Calculated properties

At the r2SCAN meta-GGA level, the (11-26) surface of GdRh<sub>3</sub> in R-3m shows a surface energy of 1.93 J/m2.